r2SCAN+rVV10 run on NH2 adsorbed on hydroxylated bixbyite In2O3(111), with 3.4 bridging OH per nm², coverage 0.56 per nm², intact (remark: a self-trapped state could be lower; the gap nearly closes, so it's sensitive to the cell and method; a bond of the surface opens) finished: shortest adsorbate–surface N–In distance = 2.27 Å, shortest adsorbate–surface N–O distance = 1.43 Å, largest change in nitrogen-hydrogen bond length on adsorption = -0.007 Å
r2SCAN+rVV10 run on In(NMe2)3 adsorbed on bare amorphous InGaZnO4, coverage 0.86 per nm², intact (remark: one small patch, and a learned potential made the glass) finished: shortest adsorbate–surface N–In distance = 2.26 Å, shortest adsorbate–surface In–O distance = 2.15 Å, shortest adsorbate–surface N–Ga distance = 2.12 Å, shortest adsorbate–surface N–Zn distance = 2.03 Å, largest change in indium-nitrogen bond length on adsorption = 0.269 Å, largest change in carbon-nitrogen bond length on adsorption = 0.029 Å